compound & symmetry & case & theory & remark & γ$_{surf}$ [J/m2] \\
\hline
Mg2NiRhAs2 & P-4m2 & (110) surface, no spin & r2SCAN & - & 0.62 \\
W$_{4}$ReB$_{2}$P (103) surface & I4/mcm & - & r2SCAN & - & 2.53 \\
LuMo(PO$_{4}$)$_{3}$ (01$\bar{1}$2) surface & R3c & - & r2SCAN & may be polar & 0.87 \\
TlCd$_{2}$O$_{2}$(BO$_{3}$) & P2/m & (111) facet & r2SCAN & may be polar & 0.74 \\
Ti3N & R-3c & (01-12) surface & r2SCAN & - & 2.32 \\
YBi$_{2}$Mn$_{3}$O$_{11}$ (111) surface & Pn$\bar{3}$ & - & r2SCAN & - & 0.76 \\
La$_{2}$MnO$_{4}$ (110) surface & I4/mmm & - & r2SCAN & perhaps lowered by a distortion & 0.72 \\
ordered GaSb$_{0.25}$As$_{0.75}$ (11$\bar{2}$0) surface & P3m1 & - & r²SCAN+rVV10 & - & 0.65 \\
Sr4Zr3Ti3O16 & C2 & (10-1) surface & r2SCAN & - & 1.42 \\
Zr2Be17 & R-3m & (01-11) surface & r²SCAN+rVV10 & - & 2.87 \\
LiMg3IrPtGa2 & P-4m2 & (113) surface & r²SCAN+rVV10 & perhaps lowered by a distortion & 1.22 \\
LaPt$_{4}$Hg (110) surface & F$\bar{4}$3m & - & r2SCAN & - & 1.37 \\
Mg$_{4}$Zn$_{7}$O$_{11}$ (111) surface & Cc & - & r2SCAN & may be polar & 1.43 \\
Ti$_{11}$Pt$_{3}$B$_{12}$C$_{4}$ (0001) surface & P$\bar{3}$m1 & - & r2SCAN & - & 1.35 \\
Ga$_{2}$AlN$_{3}$ (110) surface & Cmc2$_{1}$ & - & r²SCAN+rVV10 & - & 2.37 \\
SrHf$_{2}$TiN$_{4}$ (0001) surface & R$\bar{3}$m & - & r2SCAN & - & 1.15 \\
ZnSc$_{4}$Hf(AsO$_{4}$)$_{6}$ (010) surface & Imm2 & - & r2SCAN & - & 0.70 \\
Ag$_{2}$MgGeS$_{4}$ (211) surface & I$\bar{4}$ & - & r2SCAN & - & 0.50 \\
La3AsS3 & R3c & (13-41) surface & r2SCAN & may be polar & 0.89 \\
ordered Sr$_{6}$Ti$_{5}$Ge$_{0.5}$Si$_{0.5}$O$_{18}$ (102) surface & P2/m & - & r2SCAN & - & 1.27 \\
La$_{7}$Sc$_{8}$ThO$_{24}$ (10$\bar{2}$) surface & P$\bar{1}$ & - & r2SCAN & - & 1.18 \\
Ta5CN4 & P-6m2 & (21-30) surface & r2SCAN & - & 3.20 \\
ordered InAs$_{0.5}$P$_{0.5}$ (101) surface & I$\bar{4}$2d & - & r2SCAN & - & 0.85 \\
Ti8P9 & P63/mmc & (10-11) surface & r2SCAN & - & 1.33 \\